Formula	System	Theory	Result
second intermediate in the aqueous oxidation of the Ge-Ge bond of Ge(OH)3-GeH3 (a cluster model of germanium) by peracetic acid with HF	3 further explicit waters, etchant at 1 mol/L, its parts already together, multistep oxidation; at this point: adduct	ωB97M-V/SMD//B3LYP-D4	Ge-Ge Wiberg bond order (bond to the leaving group) 0.90; intrinsic atomic orbital partial charge on the central germanium atom 1.37 e; IAO-derived partial atomic charge on the Ge being displaced 0.29 e; bond order (Wiberg) of the new Ge–F linkage 0.60
intermediate in the aqueous oxidation of the Ge-Ge bond of Ge(OGeH3)(GeH3)2-GeH3 (a cluster model of germanium under its native oxide) by peracetic acid	3 further explicit waters, etchant at 1 mol/L, multistep oxidation; at this point: adduct	ωB97M-V/SMD//B3LYP-D4	Ge-Ge Wiberg bond order (bond to the leaving group) 0.96; intrinsic atomic orbital partial charge on the central germanium atom 0.39 e; IAO-derived partial atomic charge on the Ge being displaced 0.28 e